Calculated properties

When the Nb-Mn-Fe compound Nb2MnFe3 [P6_3/mmc, No. 194] is calculated with r²SCAN+DMFT at 600 K with a fixed double counting, paramagnetic, with an assumed rate for phonons, the DMFT resistivity at 600 K is 75 micro-ohm cm.
When the Fe-Co-Ga compound Fe2Co3Ga [P-3m1, No. 164] is calculated with r²SCAN+DMFT at 600 K with a fixed double counting, paramagnetic, with an assumed rate for phonons, the DMFT resistivity at 600 K is 163 micro-ohm cm and the Seebeck coefficient S at T = 600 K from dynamical mean-field theory is -13.7 uV/K.
When VMn2B4 [Immm] is calculated with r²SCAN+DMFT at 600 K with a fixed double counting, paramagnetic, with an assumed rate for phonons, the DMFT resistivity at 600 K is 85 micro-ohm cm.
We ran r²SCAN+DMFT at 600 K with a fixed double counting, paramagnetic, with an assumed rate for phonons on LaCo2Ge2 [I4/mmm] (remark: with mostly assumed scattering) and found that its DMFT resistivity at 600 K is 51.6 micro-ohm cm and its S(600 K) from paramagnetic DMFT is 0.0 uV/K.
We ran r²SCAN+DMFT at 600 K with a fixed double counting, paramagnetic, with an assumed rate for phonons on Ta3Mn2 [I4/mmm] (double counting: fixed, bands: r2scan, kelvin: 600) (remark: with mostly assumed scattering) and found that its DMFT resistivity at 600 K is 35.3 micro-ohm cm and its S(600 K) from paramagnetic DMFT is 9 uV/K.
We ran r²SCAN+DMFT at 600 K with a fixed double counting, paramagnetic, with an assumed rate for phonons on the Nd-Co-In compound Nd2Co2In [Cmmm, No. 65] (remark: with mostly assumed scattering) and found that its DMFT resistivity at 600 K is 75 micro-ohm cm and its Seebeck coefficient S at T = 600 K from dynamical mean-field theory is -15.8 uV/K.
When the Mn-Fe-Ga compound MnFe2Ga3 [P4/mmm, No. 123] (double counting: fixed, bands: r2scan, kelvin: 600) is calculated with r²SCAN+DMFT at 600 K with a fixed double counting, paramagnetic, with an assumed rate for phonons, the DMFT resistivity at 600 K is 156 micro-ohm cm and the S(600 K) from paramagnetic DMFT is -4 uV/K.
When Fe5GeB2 [I4/mcm] is calculated with r²SCAN+DMFT at 600 K with a fixed double counting, paramagnetic, with an assumed rate for phonons, the DMFT resistivity at 600 K is 139 micro-ohm cm.
When the Mn-Fe compound Mn2Fe7 [P-3m1, No. 164] is calculated with r²SCAN+DMFT at 600 K with a fixed double counting, paramagnetic, with an assumed rate for phonons, the DMFT resistivity at 600 K is 85 micro-ohm cm and the S(600 K) from paramagnetic DMFT is -1 uV/K.
When Nb6Co16Ge7 [Fm-3m] is calculated with r²SCAN+DMFT at 600 K with a fixed double counting, paramagnetic, with an assumed rate for phonons (remark: with mostly assumed scattering), the DMFT resistivity at 600 K is 189 micro-ohm cm and the S(600 K) from paramagnetic DMFT is -17 uV/K.
We ran r²SCAN+DMFT at 600 K with a fixed double counting, paramagnetic, with an assumed rate for phonons on MnRhAs (manganese rhodium arsenide) [P-62m, No. 189] and found that its DMFT resistivity at 600 K is 188 micro-ohm cm and its S(600 K) from paramagnetic DMFT is -8 uV/K.
When Mn3CoB4 (manganese cobalt boride) [Pm, No. 6] is calculated with r²SCAN+DMFT at 600 K with a fixed double counting, paramagnetic, with an assumed rate for phonons, the DMFT resistivity at 600 K is 103 micro-ohm cm.
We ran r²SCAN+DMFT at 600 K with a fixed double counting, paramagnetic, with an assumed rate for phonons on the Nd-Co-Os compound Nd2CoOs3 [R-3m, No. 166] (remark: with mostly assumed scattering) and found that its DMFT resistivity at 600 K is 54 micro-ohm cm and its Seebeck coefficient S at T = 600 K from dynamical mean-field theory is -11.4 uV/K.
We ran r²SCAN+DMFT at 600 K with a fixed double counting, paramagnetic, with an assumed rate for phonons on Mn6AlSi (manganese aluminum silicide) [C2/m, No. 12] (double counting: fixed, bands: r2scan, kelvin: 600) and found that its DMFT resistivity at 600 K is 152 micro-ohm cm and its S(600 K) from paramagnetic DMFT is 6 uV/K.
When V3Mn3Si2 (vanadium manganese silicide) [R3m, No. 160] (double counting: fixed, bands: r2scan, kelvin: 600) is calculated with r²SCAN+DMFT at 600 K with a fixed double counting, paramagnetic, with an assumed rate for phonons (remark: with mostly assumed scattering), the DMFT resistivity at 600 K is 140 micro-ohm cm.
When FeCo4 [I4/m] (double counting: fixed, bands: r2scan, kelvin: 600) is calculated with r²SCAN+DMFT at 600 K with a fixed double counting, paramagnetic, with an assumed rate for phonons, the DMFT resistivity at 600 K is 29 micro-ohm cm.